Computed values

Formula	Symmetry	System	Method	Remark	Result
bare monoclinic WO3(001)	-	surface O atom (bonded to 2 W; 2.2 Å below the surface's top heavy atom; one of 8 alike)	PBEsol ΔSCF on r2SCAN+rVV10 geometries	its lab check passed, but had no case like this	oxygen 1s ionisation energy referred to the vacuum level and calibrated against one measured line 537.09 eV; O 1s binding energy shift relative to the substrate peak 0.11 eV
HZO	P-1	Cu_Zr, atomically ordered alloy	r2SCAN with HSE06 band edges	less sure for a partly filled d or f shell; the host's gap may be too narrow; this method missed its lab check	(2+/+) level relative to the valence band maximum 0.65 eV; (2+/+) level's depth below the conduction band minimum 4.73 eV; (+/-) level relative to the valence band maximum 0.82 eV; (+/-) level's depth below the conduction band minimum 4.56 eV; (-/2-) level relative to the valence band maximum 1.89 eV; (-/2-) level's depth below the conduction band minimum 3.49 eV
an isolated pair of neutral Xe and Hf atoms	-	lowest electronic state found, head-on collision, by centre-of-mass energy	scalar-relativistic PBE0	not checked against measurements	minimum approach distance at an energy of 300 eV 1.006 Å; minimum approach distance at an energy of 1000 eV 0.747 Å; minimum approach distance at an energy of 3000 eV 0.551 Å
pseudomorphic Ag/ML-WS2, where ML denotes a single layer of WS2	-	film thickness of 3 monolayers	r2SCAN+rVV10	-	work function Φ 3.87 eV; min. distance, first deposited layer to substrate sulfur atoms 2.56 Å; first-layer Bader charge per atom 0.05 e; abs(ms) per atom in the topmost layer, Hirshfeld partitioning 0.00 μ_B; surface d-band center vs. EF, top layer -4.34 eV
layered hexagonal (held flat) AlN with Sc on 50% of the cation sites	-	clamped to the wurtzite phase's (0001) plane at +1% biaxial strain, one quasi-random Al24Sc24N48 cell	r2SCAN+rVV10	not checked against measurements	cell parameter a 3.418 Å; c 4.422 Å
amorphous In-Ga-O with In:Ga = 1:2	-	O atom (bonded to 1 In and 2 Ga; 3.69 Å from the defect) at an O vacancy holding two H (charge 0; as two H on metals; the missing O was bonded to 4 Ga; nearest metals Ga at 1.6 Å, Ga at 2.1 Å, Ga at 2.3 Å, Ga at 2.3 Å and Ga at 3.2 Å)	r²SCAN	such values missed their lab check; a learned potential made the glass	oxygen-17 quadrupolar coupling C_Q 4.75 MHz; asymmetry parameter η of the electric field gradient tensor 0.07
(111)-oriented bixbyite In2O3 fluorinated to 3.4 bridging F per nm² and then covered with 1.1 adsorbed HF per nm²	-	reaction HF(g) → HF(surface, split or whole), A = 1.78 nm² per surface cell	r2SCAN+rVV10	not checked against measurements; a rebuilt layer, which a real surface needn't reach	mean energy of reaction for building up this coverage from zero -1.32 eV; coverage-averaged reaction energy, 0.6 nm⁻² → this coverage -1.29 eV
bare W(110)	-	reaction BuNH2 → C4H10N* + H* (by N-H scission; BuNH2 = butylamine), 1.13 nm² cell	optB88-vdW//r2SCAN+rVV10	not checked against measurements	reaction energy from the separated reactants to the adsorbed products -2.35 eV